Task: estimate the rMS-RPBEl result for the neutral nitrogen interstitial in tetragonal ZrRuAu2 (space group P4/mmm) (32-atom cell, μi = μi(pure element)) (remark: doubtful: it includes the strain energy of another functional's geometry).
Answer: defect formation energy 1.66 eV

Task: estimate the HSE06 result for the (111) surface of WAl (space group Fd-3m) (10.8 Å film).
Answer: calculated band gap 0.00 eV

Task: estimate the r²SCAN result for the (10-11) surface plane of AlB2-type magnesium diboride (film thickness 12.7 Å).
Answer: work function 3.53 eV

Task: estimate the DD-r²SCANH result for a neutral chlorine monovacancy in monoclinic GdH2O2Cl (space group P2_1/m) (24-atom host supercell).
Answer: calculated widest gap near the Fermi level 4.819 eV, calculated gap between filled and empty levels 1.775 eV, net spin moment of the cell 29 μB and largest spin moment on one atom 7.023 μB